First-principles data

We ran rigid-ion Morse (force field) on rhombohedral ordered ZnSn₀.₅Ge₀.₅O₃ [R3, #146] and found that its elastic constant C44 is 105.8 GPa, its Poisson's ratio (Hill average) is 0.279, its longitudinal speed of sound in a polycrystal is 7.228 km/s, its transverse speed of sound in a polycrystal is 4.002 km/s and its elastic Debye temperature is 611.8 K.